DFT results

Q: What does r2SCAN+rVV10 give for rhombohedral Pa₂CCl (space group #166)?
A: The compression modulus is 113 GPa.

Q: What does r2SCAN+rVV10 give for Ca4Be3(SeO4)F12 (space group P-4m2)?
A: The compression modulus is 85 GPa.